Computed values

| crystal | space group | system | theory | remark | result |
|---|---|---|---|---|---|
| Sb4Se3 | R-3m | at 1 GPa | r2SCAN+D3(BJ) | - | lowest ω_opt(Γ) (< 0 if imaginary) 31.26 1/cm |
| SbRh₃ | Pm-3m | +1.2% isotropic strain within the (001) plane | PBEsol | - | lowest ω_opt(Γ) (< 0 if imaginary) 113.2 1/cm |
| ZrRuNiIn | F-43m | - | BEEF-vdW | - | lowest ω_opt(Γ) (< 0 if imaginary) 146.1 1/cm |
| Zn₄Si | I4/m | - | MACE-MPA-0 (machine-learned potential) | - | lowest ω_opt(Γ) (< 0 if imaginary) 78.89 1/cm |
| CdZn₅S₅Se | P3m1 | - | Stillinger-Weber (force field) | - | lowest ω_opt(Γ) (< 0 if imaginary) 42.35 1/cm |
| ordered Cd₀.₂₅Zn₀.₇₅S₀.₂₅Te₀.₇₅ | R3m | - | LDA | - | lowest ω_opt(Γ) (< 0 if imaginary) 50.25 1/cm |
| zinc telluride (ZnTe) | P6₄22 | +2.25% strain along [0001], no Poisson relaxation | PET-MAD-S 1.6 (machine-learned potential) | - | lowest ω_opt(Γ) (< 0 if imaginary) 52.83 1/cm |
| TiTa₂Ir | P4₂/mmc | - | PET-OMat-S (machine-learned potential) | - | lowest ω_opt(Γ) (< 0 if imaginary) 87.99 1/cm |
| Hg₆SSe₅ | P3m1 | - | Stillinger-Weber (force field) | - | lowest ω_opt(Γ) (< 0 if imaginary) 22.39 1/cm |
| Na₂PbCdCl₆ | R3 | - | PBEsol | - | lowest ω_opt(Γ) (< 0 if imaginary) 59.04 1/cm; average high-frequency dielectric constant 3.506; direction-averaged n(0) 1.873; refractive index difference ne − no 0.008 |
| FeCuN | P4/nmm | at p = 12 GPa | HSE06 | - | lowest ω_opt(Γ) (< 0 if imaginary) 88.49 1/cm |
| MgGa2Te3Se | P1 | - | SevenNet-l3i5 (machine-learned potential) | - | lowest ω_opt(Γ) (< 0 if imaginary) 60.27 1/cm |
| Mg₂Hg₃OTe₄ | R3m | - | r2SCAN | - | lowest ω_opt(Γ) (< 0 if imaginary) -147.8 1/cm |
| CdWN₂ | P6₃/mmc | - | PET-OMAD-S (machine-learned potential) | - | lowest ω_opt(Γ) (< 0 if imaginary) 35.60 1/cm |
| molybdenum mononitride (MoN) | P6₃/mmc | +2.4% isotropic strain within the (11-20) plane | r2SCAN | - | lowest ω_opt(Γ) (< 0 if imaginary) 94.88 1/cm |
| Cd5Hg3S8 | P3m1 | -3% biaxial strain in the (0001) plane, other dimensions held | Stillinger-Weber (force field) | - | lowest ω_opt(Γ) (< 0 if imaginary) 26.81 1/cm |
| NaLaSn₂O₆ | R3 | - | HSE06 | - | lowest ω_opt(Γ) (< 0 if imaginary) -45.37 1/cm |
| Ba₂La₄SO₇ | R3m | (0001)-plane biaxial strain: +4.5%, cell clamped out of plane | PBEsol | - | lowest ω_opt(Γ) (< 0 if imaginary) 53.60 1/cm |
| ordered InP₀.₅As₀.₃₇₅Sb₀.₁₂₅ | P3m1 | - | PET-MAD-S 1.6+D3(BJ) (machine-learned potential) | - | lowest ω_opt(Γ) (< 0 if imaginary) 22.09 1/cm |
| CdGa4Bi4O | R3m | - | PBEsol | - | lowest ω_opt(Γ) (< 0 if imaginary) -45.81 1/cm |
| ScIrRhGa | F-43m | in the ScIrCoGa lattice | MACE-MPA-0 (machine-learned potential) | - | lowest ω_opt(Γ) (< 0 if imaginary) 165.8 1/cm |
| A15 trivanadium silicide | - | -0.8% [111] uniaxial strain | MACE-MPA-0 (machine-learned potential) | - | lowest ω_opt(Γ) (< 0 if imaginary) 129.7 1/cm |
| CoAu₂CuSn₂ | Immm | +1.5% strain along [100], no Poisson relaxation | PBEsol | not the ground state | lowest ω_opt(Γ) (< 0 if imaginary) 55.06 1/cm |
| LiCdP | R-3m | - | PBEsol | - | lowest ω_opt(Γ) (< 0 if imaginary) 60.09 1/cm; average lattice thermal conductivity at 300 K 3.144 W/mK; phonon thermal conductivity κph in the plane normal to c at 300 K 3.632 W/mK; lattice thermal conductivity in the c direction at 300 K 2.168 W/mK; isotropic average of the lattice thermal conductivity tensor at 300 K in the absence of isotopic disorder 3.188 W/mK |